Crystal; Case; Method; Remark; ¹⁷O isotropic hfcc [MHz]; Oxygen-17 principal hyperfine parameter A of smallest magnitude [MHz]; Intermediate-magnitude principal component of the oxygen-17 hyperfine interaction [MHz]; Largest-magnitude principal value of the ¹⁷O hyperfine tensor [MHz]
amorphous InGaZnO4 of low density (5.24 g/cm³); "O atom (neighbours Ga at 1.87 Å (which has 4 O), Ga at 1.88 Å (3 O), In at 2.12 Å (5 O); 3.14 Å from the defect) at an O vacancy holding one H (charge 0; as H on metal; the missing O was bonded to 1 Ga and 2 Zn; nearest metals Ga at 1.8 Å, Zn at 1.9 Å, Zn at 2.1 Å, Zn at 2.8 Å and Zn at 3.8 Å)"; LAK on r2SCAN geometries; "not checked against measurements; a learned potential made the glass; it may ionize in a larger cell; this form is never the stable one in HSE06"; -42.6; -37.6; -37.8; -52.4
non-crystalline Ga₂O₃; "O atom (neighbours Ga at 1.82 Å (which has 3 O), Ga at 1.93 Å (5 O), Ga at 1.96 Å (6 O); 3.02 Å from the defect) at an O vacancy (charge +1; the missing O was bonded to 2 Ga; nearest metals Ga at 1.8 Å, Ga at 1.9 Å, Ga at 2.6 Å, Ga at 3.6 Å and Ga at 3.6 Å)"; r²SCAN; "not checked against measurements; a learned potential made the glass; the structure isn't a minimum in HSE06; this form is never the stable one in HSE06"; -36.3; -14.7; -15.4; -78.9